- gaseous AlF(NMe2)2: HSE06-D3(BJ)//r2SCAN+rVV10 (remark: only r2SCAN+rVV10 has a lab check's verdict) ΔE$_{dimerization}$ per dimer (negative if bound) -2.65 eV
- gaseous InH3: HSE06-D3(BJ)//r2SCAN+rVV10 (remark: only r2SCAN+rVV10 has a lab check's verdict) ΔE$_{dimerization}$ per dimer (negative if bound) -1.11 eV